crystal  symmetry  case  method  remark  result
TaAl3  I4/mmm  D022 structure, in biaxial tension in (001), equal strains in the plane, free along its normal  r²SCAN  -  minimum phonon frequency over q-points commensurate with a small supercell at a biaxial strain of 12% (excluding acoustic modes at Γ, imaginary given as negative) 1.39 THz
Si₂H₆* dissociation to SiH₃SiH₂* + H* on the (10-12) face of Si-terminated NbSi₂ carrying 3.9 N(CH₃)₂ per nm²  -  slab area 1.53 × 10⁻¹⁴ cm² per cell  harmonic transition-state theory on RPBE//rev-vdW-DF2  the layer rearranges into a higher form than its reference, and a lower one may exist  log10 of the reactive sticking coefficient at 300 °C, neglecting site blocking by the layer -12.9